Calculated properties

When Sr incorporated on the Al sublattice in wurtzite AlN (charge +2, spin 3/2, about Cs symmetry, nucleus: N with 3 Al at 1.90 to 1.94 Å and 1 Sr at 2.30 Å, with the most spin, mean of 3 alike) is calculated with HSE (remark: the ground state is unsure), the principal component of A(¹⁴N) with the smallest absolute value is -3.76 MHz, the intermediate-magnitude principal value of the ¹⁴N hyperfine tensor is -3.88 MHz, the largest-magnitude principal component of the nitrogen-14 hyperfine interaction is 31.8 MHz and the core-polarization correction to the ¹⁴N Fermi-contact hyperfine coupling is -11.9 MHz.